| formula | system | method | remark | number of the slab's bonds left broken |
|---|---|---|---|---|
| adsorbate-free W(100) | one impact of a neutral 8 eV He atom, incident along the normal, on a line that passes 0.70 Å from W at the top and 1.57 Å from W 1.5 Å below the top, slab at 0 K | r2SCAN molecular dynamics | not checked against measurements; one trajectory, not a mean | 0.00 |